Task: estimate the harmonic transition-state theory on RPBE//rev-vdW-DF2 result for Ta(CH3OH)(CH3O)N* decomposition to Ta(CH3O)N* and CH3OH* over the N-terminated (10-11) facet of epsilon-TaN (remark: the barrier may be far too high, as the path may not begin at the reactant's lowest pose).
Answer: log₁₀ of the forward rate constant kf (s⁻¹) at 200 °C 10.6, log₁₀ of the forward rate constant kf (s⁻¹) at 300 °C 11.3, log₁₀ of the forward rate constant kf (s⁻¹) at 400 °C 11.8 and log10 kb (s⁻¹ per site, unit coverages) at 300 °C 5.6

Q: What does rev-vdW-DF2 give for the Al-terminated Al3Ta(110) slab with O substituted at one Al site 4.0 Å below the surface (O moves off-site on relaxation) (remark: this method missed its lab check on pure metals)?
A: The O_Al defect formation energy with chemical potentials from gas-phase H2O minus H2 for O and the elemental solid for Al is 1.88 eV.

Task: estimate the transition-state theory on optB88-vdW//r2SCAN+rVV10 result for the reaction MoOF4 → MoOF3* + F* at a full inhibitor layer of acetic acid (bound by AcOH + OH* → C2H3O2* + H2O; 3.4 per nm²) on amorphous SiO2 with 4.1 OH/nm² (cell footprint 1.45 nm², gas pressure set to 10 Pa) (remark: not checked against measurements; one patch of a glass that a learned potential made; the product can fall back, so it assumes a further step that takes 1 s; the slab has a lower form; with estimated vibrations).
Answer: log10 of the net turnover frequency in s⁻¹ at 250 °C, neglecting competing reactions -17.5, log10 of the net turnover frequency in s⁻¹ at 400 °C, neglecting competing reactions -16.7 and log10 of the net turnover frequency in s⁻¹ at 550 °C, neglecting competing reactions -16.2

Task: estimate the r2SCAN+rVV10 result for one Y atom on free-standing monolayer 1T-HfSe2 with one Se vacancy in the upper face (where it lands from below) (remark: the spin state depends on the k-mesh).
Answer: μ_Y (Hirshfeld) 0.17 Bohr magnetons and net magnetic moment (spin) 3 Bohr magnetons